DFT results

Calculations on a B_N center in β-trisilicon tetranitride (N(2c) site on the threefold axis, neutral, off-center B, defect concentration 1 × 10²⁰ cm⁻³, directionally averaged) with PBEsol (partly with r2SCAN force constants) + T-matrix and Boltzmann transport (remark: the same calculation in r2SCAN missed its lab check; this method makes the pure crystal's conductivity far too high) yield a 1/κ_defective − 1/κ_pristine at 300 K of 3.2 m K/kW.